Computed values

| compound | space group | system | method | CBM depth below vacuum [eV] |
|---|---|---|---|---|
| (11-20) Ga2Al2NP3 surface | R3m, no. 160 | 9.2 Å slab | mBEEF | 4.03 |